PSi₂V₅ [No. 140] was studied in r²SCAN, where its interband ε2 (3 eV) equals 13 and its interband ε2 (5 eV) equals 8.2. Within r²SCAN, Sr2CoRu3Si4 [P-4m2] is found to have an interband ε2 (3 eV) of 9.9 and an interband ε2 (5 eV) of 8.1. Pd₅ScSe [No. 123] was studied in r²SCAN, where its interband ε2 (0.5 eV) equals 37, its interband ε2 (0.75 eV) equals 17, its interband ε2 (1 eV) equals 20, its interband ε2 (1.25 eV) equals 38, its interband ε2 (1.5 eV) equals 44 and its interband ε2 (2 eV) equals 23. AlAu₄SrZn₂ [No. 166] was studied in r²SCAN, where its interband ε2 (3 eV) equals 7.3 and its interband ε2 (5 eV) equals 4.1. Au₅MnZn₄ [No. 123] was studied in r²SCAN, where its interband ε2 (0.5 eV) equals 94, its interband ε2 (0.75 eV) equals 44, its interband ε2 (1 eV) equals 22, its interband ε2 (1.25 eV) equals 10, its interband ε2 (1.5 eV) equals 7.2 and its interband ε2 (2 eV) equals 8.6. Sc₃Te₄ [No. 55] was studied in r2SCAN+rVV10, where its interband ε2 (0.5 eV) equals 6.4, its interband ε2 (0.75 eV) equals 7.6, its interband ε2 (1 eV) equals 4.9, its interband ε2 (1.25 eV) equals 4.5, its interband ε2 (1.5 eV) equals 4.2 and its interband ε2 (2 eV) equals 7.4. Within r²SCAN, AsCaFRh [No. 129] is found to have an interband ε2 (0.5 eV) of 9.6, an interband ε2 (0.75 eV) of 6.9, an interband ε2 (1 eV) of 7.5, an interband ε2 (1.25 eV) of 5.6, an interband ε2 (1.5 eV) of 3.4 and an interband ε2 (2 eV) of 5.0. B₆Nb₂Ti₂V [No. 65] was studied in r²SCAN, where its interband ε2 (3 eV) equals 16 and its interband ε2 (5 eV) equals 11. Within r²SCAN, BaIn₆Ir₄ [No. 121] is found to have an interband ε2 (3 eV) of 11 and an interband ε2 (5 eV) of 8.8. Within r²SCAN, Ba2Pt6ZnP [R-3m] is found to have an interband ε2 (0.5 eV) of 50, an interband ε2 (0.75 eV) of 46, an interband ε2 (1 eV) of 22, an interband ε2 (1.25 eV) of 15, an interband ε2 (1.5 eV) of 13 and an interband ε2 (2 eV) of 17. GeNiTm [No. 62] was studied in r²SCAN, where its interband ε2 (3 eV) equals 12 and its interband ε2 (5 eV) equals 9.2. ScSe [No. 194] was studied in r²SCAN, where its interband ε2 (3 eV) equals 2.4 and its interband ε2 (5 eV) equals 7.4.